DFT results

Within r2SCAN ΔSCF on r2SCAN+rVV10 geometries, a Hf atom (bonded to 4 Cl, and to 2 S and Zn of the surface) of intact adsorbed HfCl4 on bare zinc-blende ZnS(110) (coverage 0.82 per nm²) (remark: not checked against measurements; less sure for a transition metal in a compound) is found to have an initial-state part of the Hf 4f7/2 shift (relative to Hf bonded to 4 Cl in gaseous HfCl4) of 0.07 eV.